Si7Sn [Cmm2, orthorhombic]
functional: HSE
theoretical smallest direct gap: 0.774 eV